NaAlSe₂ (I4̄2d) | DFT-r2SCAN | hole mass (harmonic mean over directions): 0.639 m_e
B₂NP (P4̄m2) | DFT (LDA) | hole mass (harmonic mean over directions): 0.315 m_e